First-principles data

We ran revPBE on Nb6GaPb in Pm-3 and found that its density of electronic states g(E) within roughly 0.2 eV on either side of the Fermi level is 1.512 states/eV per atom.
In the lab, In (distorted ccp, I4/mmm) at ambient pressure shows a density of 7.31 g/cm³. When indium in #59 (under 1 GPa pressure) is calculated with PBE, the crystal density is 7.125 g cm⁻³, the mean nearest-neighbour distance is 3.242 Å and the minimum pair distance r_min around In sites is 3.242 Å.
We ran r²SCAN+rVV10 on VSnS3Se in P3m1 and found that its density of electronic states g(E) within roughly 0.2 eV on either side of the Fermi level is 0.445 states/eV per atom, its spin polarisation of the electronic states near the Fermi level is 73.18 % and its max. atomic spin moment m_s is 1.363 Bohr magnetons.
We ran PBEsol on VSiO4 in #109 and found that its mean atomic volume is 8.7 Å³ per atom.
When AlGaP2 in #156 (uniaxial ε_[0001] = +1.6%, ε_⊥ = 0) is calculated with GFN1-xTB (tight binding) (remark: without LO-TO splitting), the maximum zone-center phonon frequency (no LO-TO splitting) is 362 cm⁻¹.
When CoMgSr3O6 in #167 (AFM, alternating (0001) planes) is calculated with PBEsol, the max. atomic spin moment m_s is 0.725 Bohr magnetons and the E − E(FM start) is 60.76 meV per Co atom.
We ran PBE+D3 on In2SeS in P3m1 (P3m1 order with 33% unlike pairs) (remark: doubtful: it includes the strain energy of another functional's geometry) and found that its total energy with respect to the P-6m2 configuration with 33% unlike-atom pairs is 0.193 meV per atom.
When Nb2S2SeTe in #156 is calculated with rev-vdW-DF2, the density of electronic states g(E) within roughly 0.2 eV on either side of the Fermi level is 1.022 states/eV per atom.
When AlGa3N2P2 in #8 is calculated with PBEsol+D3, the density of electronic states g(E) within roughly 0.2 eV on either side of the Fermi level is 0.035 states/eV per atom.
We ran LDA on InY6BN8 in #12 and found that its directional harmonic mean hole mass ⟨1/m_h*⟩⁻¹ is 0.505 mₑ.
We ran PET-MAD-S 1.6 (machine-learned potential) on Na2SrSiS4 in P-421m and found that its mean atomic volume is 27.4 Å³ per atom.
We ran PBEsol on CaMgPt3O8 in R3m (remark: doubtful) and found that its directional harmonic mean hole mass ⟨1/m_h*⟩⁻¹ is 5.001 mₑ.
We ran PBE on Zn3CdSe4 in #8 (under 12 GPa pressure) and found that its ε_∞ (isotropic average) is 7.086 and its direction-averaged n(0) is 2.662.
We ran PBEsol on Ruddlesden-Popper Sr2SnO4 in I4/mmm (+0.5% biaxial strain in the (001) plane) and found that its strain along the (001) plane normal is -0.315 %.
We ran HSE06 on Ga2In2Se3Te in #156 (+0.5% biaxial strain parallel to (0001)) and found that its theoretical bandgap is 0.58 eV.
We ran PBE on ZnMgO2 in #115 (+0.75% biaxial strain parallel to (001)) and found that its total energy per atom referenced to zero strain is 0.372 meV per atom and its avg. in-plane stress (+ = tension) is 0.709 GPa.
When HfSnS4 in C2/m is calculated with MACE-MPA-0 (machine-learned potential) (remark: doubtful: it includes the strain energy of another functional's geometry), the ΔE_f is -0.94 eV per atom.
When Ru3Ir in Pmm2 (+4.5% biaxial strain in the (001) plane) is calculated with revTPSS, the density of electronic states g(E) within roughly 0.2 eV on either side of the Fermi level is 0.982 states/eV per atom.
When CdSnGe2N4 in #8 is calculated with PBEsol (remark: doubtful: the gap is so narrow that the bands may be inverted), the electron effective mass is 0.44 mₑ.
We ran r²SCAN on ZrGeSi2O8 in #12 (+1.6% biaxial strain parallel to (001)) and found that its a-axis lattice constant is 8.912 Å, its unit-cell parameter b is 5.900 Å, its lattice parameter c is 4.356 Å, its crystal density is 5.049 g cm⁻³, its mean nearest-neighbour distance is 1.832 Å and its min. Ge–1NN distance is 1.885 Å.
We ran PBE on sodium lanthanum titanate in #123 (remark: doubtful) and found that its electron effective mass is 0.60 mₑ.
When Hf2Si3C5 in R3m (+3% biaxial strain in the (0001) plane, other dimensions held) is calculated with PBE, the directional harmonic mean hole mass ⟨1/m_h*⟩⁻¹ is 0.628 mₑ, the total energy per atom referenced to zero strain is 26.38 meV per atom and the avg. in-plane stress (+ = tension) is 10.44 GPa.
We ran AM05 on GaAl5As6 in Cm (-1% uniaxial strain along [100]) and found that its theoretical bandgap is 1.07 eV.
When K4PBr in R-3m is calculated with PET-OMAD-S (machine-learned potential), the bulk modulus K is 10 GPa.